Computed values

Crystal	Space group	System	Functional	Remark	Defect formation energy [eV]
Al4N2PSb	Pm, no. 6	neutral P(Sb) center, 32-atom simulation cell, with respect to the elemental phases	PET-MAD-S 1.6 (machine-learned potential)	-	-1.79
CdNiO2	R-3m, no. 166	neutral O(i) center, 32-atom simulation cell, with respect to the elemental phases	LDA	doubtful: it includes the strain energy of another functional's geometry	0.61